First-principles data

r2SCAN gives ScHfSb (No. 139) a mean E<sub>vac</sub> for a set of vacancies of 1.75 eV.